DFT results

Calculations on an O vacancy near the interface of nitrided SiO2 on 4H-SiC(11-20) (a-SiO2 side, 3.4 Å from interface 1, site with 2 Si nearest neighbors) with r2SCAN meta-GGA (remark: one site in one model; the same calculation in HSE06 missed its lab check) yield an effective correlation energy U for defect charge q = +1 of -0.89 eV.
Calculations on an O vacancy near the interface of orthorhombic HfO2(100) on amorphous Al2O3 (2.8 Å into the orthorhombic HfO2 from interface 2, at a site bonded to 4 Hf) with r2SCAN meta-GGA (remark: one site in one model; the same calculation in HSE06 missed its lab check) yield an effective correlation energy U for defect charge q = 0 of 1.51 eV and an effective correlation energy U for defect charge q = -1 of 0.31 eV.
Calculations on V_Ga near the interface of pseudomorphic Al0.25Ga0.75N on GaN(0001) (4.2 Å deep on the Al0.25Ga0.75N side of interface 1 with Ga-polar (0001) GaN, 4 N neighbours) with r2SCAN meta-GGA (remark: one site in one model; the defect moves or rebonds away from this site; a broken-symmetry spin state; the same calculation in HSE06 missed its lab check) yield an effective correlation energy U for defect charge q = +1 of 0.33 eV.
With TASK, we obtain for a Ga vacancy near the interface of Si3N4 on polar Al0.25Ga0.75N (3.9 Å into the Al0.25Ga0.75N from interface 2 (N-face (000-1) Al0.25Ga0.75N against Si3N4), site bonded to 4 N) (remark: one site in one model; a nearby site is lower; a lower state of another sort isn't counted; the defect moves or rebonds away from this site; not converged with the cell's size; the same calculation in HSE06 missed its lab check) an effective correlation energy U for defect charge q = -2 of 0.77 eV.
Calculations on an N vacancy near the interface of Al0.5Ga0.5N strained in-plane to the GaN(0001) lattice (GaN (000-1) N-face against Al0.5Ga0.5N, interface 2, 0.9 Å into GaN, site bonded to 1 Al + 3 Ga) with r2SCAN meta-GGA (remark: one site in one model; the same calculation in HSE06 missed its lab check) yield an effective correlation energy U for defect charge q = +2 of -0.14 eV, an effective correlation energy U for defect charge q = +1 of 2.62 eV and an effective correlation energy U for defect charge q = 0 of 0.26 eV.
With HISS, we obtain for an O vacancy near the interface of SiO2 on GaN(1-100) (2.3 Å into the amorphous SiO2 from interface 1, at a site bonded to 2 Si) (remark: one site in one model; the same calculation in HSE06 missed its lab check) an effective correlation energy U for defect charge q = +1 of -0.92 eV.
Calculations on oxygen interstitial near the interface between monoclinic HfO2(001) and amorphous SiO2 (2.1 Å into the monoclinic HfO2 from interface 1, bonded to 1 O at charge +2, bonded to 1 Hf + 2 Si at charge -2) with r2SCAN meta-GGA (remark: one site in one model; includes a wider rearrangement of the stack; the defect moves or rebonds away from this site; not converged with the cell's size; the same calculation in HSE06 missed its lab check) yield an effective correlation energy U for defect charge q = -1 of -0.45 eV.
With r2SCAN meta-GGA, we obtain for missing O atom near the interface of an Al2SiO5 film on GaN(0001) (1.1 Å into amorphous Al2SiO5 from interface 2 (N face, (000-1), of GaN against Al2SiO5), site bonded to 2 Al + 1 Si) (remark: one site in one model; a lower structure may be missing; the same calculation in HSE06 missed its lab check) an effective correlation energy U for defect charge q = +1 of -1.15 eV.
Calculations on an N vacancy near the interface of amorphous Al2O3 on amorphous Si3N4 (1.2 Å into the amorphous Si3N4 from interface 2, at a site bonded to 3 Si) with r2SCAN meta-GGA (remark: one site in one model; the defect moves or rebonds away from this site; the same calculation in HSE06 missed its lab check) yield an effective correlation energy U for defect charge q = 0 of -0.21 eV.
With r2SCAN meta-GGA, we obtain for N on the Si site near the interface of SiO2 on Si(001) (2.9 Å into Si from interface 2, 4-fold Si-coordinated site) (remark: one site in one model; the same calculation in HSE06 missed its lab check) an effective correlation energy U for defect charge q = 0 of 0.72 eV.
With r2SCAN meta-GGA, we obtain for O interstitial in amorphous InGaZnO4 (cooling rate 3 K/ps) (at a site where it rests at charge 0 as a peroxide ion, with O bonded to Zn at 2.08 Å, Ga at 2.20 Å, Zn at 2.21 Å, and O bonded to Ga at 1.93 Å, In at 2.20 Å) (remark: a learned potential made the glass; not checked against measurements, and a related check on crystals missed; a single hole may be bound too weakly; one site in one model; includes a lasting rearrangement of the glass) a defect correlation energy U_eff of -0.39 eV.
With HSE06 hybrid DFT, we obtain for V_O near the Al2O3/InP(001) interface (In-terminated InP) (0.1 Å into the amorphous Al2O3 from interface 1, the upper cation-terminated (001) face of InP against Al2O3, at a site bonded to 1 Al + 2 In) (remark: one site in one model; includes a wider rearrangement of the stack; not converged with the cell's size; a lower structure may be missing; this method missed its lab check) an effective correlation energy U for defect charge q = +1 of -0.36 eV.
Calculations on self-trapped holes (a peroxide at charge +2) in amorphous In-Zn oxide (In:Zn = 5:1) (in a few-Å radius around a VBM O site, initial first shell: 4 In at 2.16, 2.16, 2.25, 2.49 Å) with DD-PBE0 (remark: a learned potential made the glass; not checked against measurements, and a related check on crystals missed; a single hole may be bound too weakly; one site in one model) yield a defect correlation energy U_eff of -0.51 eV.
With HSE06 hybrid DFT, we obtain for substitutional N on an O site near the amorphous Al2O3/amorphous InGa3Zn2O8 interface (distance to interface 1 = 1.2 Å, in a-Al2O3, nearest neighbors 2 × Al, 1 × Ga) (remark: one site in one model; not converged with the cell's size; this method missed its lab check) an effective correlation energy U for defect charge q = +1 of 0.51 eV and an effective correlation energy U for defect charge q = 0 of 0.04 eV.
With TASK, we obtain for substitutional In on an Hf site near the amorphous HfO2/amorphous InGa3Zn2O8 interface (a-HfO2 side, 0.6 Å from interface 2, site with 6 O nearest neighbors) (remark: one site in one model; includes a wider rearrangement of the stack; involves a charge at which the stack's own anions bond to each other; not converged with the cell's size; the same calculation in HSE06 missed its lab check) an effective correlation energy U for defect charge q = 0 of -1.08 eV.
Calculations on interstitial O near SiO2-covered polar faces of Al0.25Ga0.75N (0.5 Å into the amorphous SiO2 from interface 2, the N face, (000-1), of Al0.25Ga0.75N against SiO2, bonded to 1 Ga + 1 Si at charge +2, bonded to 1 Ga + 1 Si at charge -2) with HSE06 hybrid DFT (remark: one site in one model; the defect moves or rebonds away from this site; its depth differs with its charge; this method missed its lab check) yield an effective correlation energy U for defect charge q = 0 of 2.63 eV.
With r2SCAN meta-GGA, we obtain for interstitial oxygen near the interface between amorphous HfO2 and the underlying amorphous In3GaZn2O8 (d = 5.4 Å from interface 2 into a-In3GaZn2O8, bonding: 2 O (q = +2), 2 In + 1 Zn (q = -2)) (remark: one site in one model; its depth differs with its charge; the same calculation in HSE06 missed its lab check) an effective correlation energy U for defect charge q = +1 of -0.26 eV.
With HSE06 hybrid DFT, we obtain for missing In atom near the interface of an Al2O3 film on In0.5Ga0.5As(110) (in In0.5Ga0.5As, 2.6 Å off interface 2, lower face (110) of In0.5Ga0.5As against Al2O3, bonded to 4 As) (remark: one site in one model; includes a wider rearrangement of the stack; the carrier is trapped on other atoms nearby; the defect moves or rebonds away from this site; not converged with the cell's size; a charge may be bound only by the small cell; an unsure charge correction; this method missed its lab check) an effective correlation energy U for defect charge q = -2 of -0.51 eV.
Calculations on an O interstitial near the Al2O3/GaN(0001) interface (2.9 Angstrom into the amorphous Al2O3 layer from interface 2, the N-face (000-1) GaN/Al2O3 interface, 0 state bonded to 2 Al + 1 O, -2 state bonded to 4 Al) with r2SCAN meta-GGA (remark: one site in one model; its depth differs with its charge; the same calculation in HSE06 missed its lab check) yield an effective correlation energy U for defect charge q = -1 of -0.12 eV.
Calculations on Al on In's site near the interface of amorphous Al2O3 on amorphous In3GaZn2O8 (0.1 Å into the amorphous Al2O3 from interface 1, at a site bonded to 5 O) with TASK (remark: one site in one model; involves a charge at which the stack's own anions bond to each other; the same calculation in HSE06 missed its lab check) yield an effective correlation energy U for defect charge q = +1 of -0.06 eV.
Calculations on a near-interface oxygen vacancy in the a-Al2O3/ZnO(11-20) stack (distance from interface 1 into ZnO = 2.3 Å, 4 bonds to Zn) with TASK (remark: one site in one model; the same calculation in HSE06 missed its lab check) yield an effective correlation energy U for defect charge q = +1 of -0.65 eV.
With TASK, we obtain for nitrogen vacancy near the interface of silicon (001) with Si3N4 (0.5 Å into Si from interface 2, 3-fold Si-coordinated site) (remark: one site in one model; the carrier is trapped on other atoms nearby; its rebonding leaves an atom further out short of a bond; not converged with the cell's size; the same calculation in HSE06 missed its lab check) an effective correlation energy U for defect charge q = 0 of 0.46 eV.
With HSE06 hybrid DFT, we obtain for interstitial oxygen close to the interface of Al2O3 with the (0001) face of 4H-SiC (5.0 Å deep on the 4H-SiC side of interface 2, C-face 4H-SiC(000-1)/Al2O3, 1 C + 2 Si bonds at q = +2, 3 Si bonds at q = -2) (remark: one site in one model; this method missed its lab check) an effective correlation energy U for defect charge q = +1 of 0.34 eV.
With HISS, we obtain for In replacing As near the interface of HfO2 on In-terminated InAs(001) (5.0 Å into the InAs from interface 2, the lower cation-terminated (001) face of InAs against HfO2, at a site bonded to 4 In) (remark: one site in one model; includes a wider rearrangement of the stack; the same calculation in HSE06 missed its lab check) an effective correlation energy U for defect charge q = +2 of 0.05 eV.
With r2SCAN meta-GGA, we obtain for a Si vacancy near the interface of HfO2 on Si(001) (0.3 Å into the Si from interface 2, the lower (001) face of Si against HfO2, at a site bonded to 2 O + 2 Si) (remark: one site in one model; the defect moves or rebonds away from this site; includes a wider rearrangement of the stack; the same calculation in HSE06 missed its lab check) an effective correlation energy U for defect charge q = +1 of -2.05 eV and an effective correlation energy U for defect charge q = 0 of 2.11 eV.
With TASK, we obtain for an O vacancy near the interface of SiO2 on relaxed Si0.25Ge0.75(001) (3.1 Å into the amorphous SiO2 from interface 1, at a site bonded to 2 Si) (remark: one site in one model; not converged with the cell's size; the same calculation in HSE06 missed its lab check) an effective correlation energy U for defect charge q = +1 of -1.78 eV.
With HISS, we obtain for an O vacancy near the interface of GeO2 on Ge(111) (2.3 Å into the amorphous GeO2 from interface 1, at a site bonded to 2 Ge) (remark: one site in one model; the same calculation in HSE06 missed its lab check) an effective correlation energy U for defect charge q = +1 of -0.43 eV.
With TASK, we obtain for interstitial O near the interface of amorphous ZrO2 on amorphous Al2O3 (1.2 Å into the amorphous Al2O3 from interface 2, bonded to 1 Al + 1 O + 1 Zr at charge 0, bonded to 2 Al + 1 Zr at charge -2) (remark: one site in one model; the defect moves or rebonds away from this site; not converged with the cell's size; its depth differs with its charge; the same calculation in HSE06 missed its lab check) an effective correlation energy U for defect charge q = -1 of -0.78 eV.
With HSE06 hybrid DFT, we obtain for Si substituting for Hf near the interface of orthorhombic-phase Hf0.5Zr0.5O2(100) on amorphous SiO2 (6.3 Å from interface 1 on the orthorhombic Hf0.5Zr0.5O2 side, site coordinated by 7 O) (remark: one site in one model; this method missed its lab check) an effective correlation energy U for defect charge q = 0 of 4.11 eV and an effective correlation energy U for defect charge q = -1 of -0.21 eV.
Calculations on an O vacancy near the interface of Al2O3 on As-terminated GaAs(001) (4.0 Å into the amorphous Al2O3 from interface 1, the upper As-terminated (001) face of GaAs against Al2O3, at a site bonded to 3 Al) with HISS (remark: one site in one model; not converged with the cell's size; a lower structure may be missing; the same calculation in HSE06 missed its lab check) yield an effective correlation energy U for defect charge q = +1 of -1.07 eV.
With TASK, we obtain for a Si vacancy near the interface of HfO2/SiO2 on Si0.75Ge0.25(001) strained to Si (1.6 Å into the Si0.75Ge0.25 from interface 4, the lower (001) face of Si0.75Ge0.25 against SiO2, at a site bonded to 4 Si) (remark: one site in one model; the defect moves or rebonds away from this site; includes a wider rearrangement of the stack; not converged with the cell's size; the same calculation in HSE06 missed its lab check) an effective correlation energy U for defect charge q = +1 of -0.29 eV and an effective correlation energy U for defect charge q = 0 of 0.99 eV.
With TASK, we obtain for interstitial O near the interface of amorphous Al2O3 on amorphous InGaZnO4 (0.5 Å into the amorphous InGaZnO4 from interface 2, bonded to 1 O + 1 Zn at charge +2, bonded to 1 Al + 2 In + 1 Zn at charge -2) (remark: one site in one model; includes a wider rearrangement of the stack; not converged with the cell's size; its depth differs with its charge; the same calculation in HSE06 missed its lab check) an effective correlation energy U for defect charge q = -1 of -0.08 eV.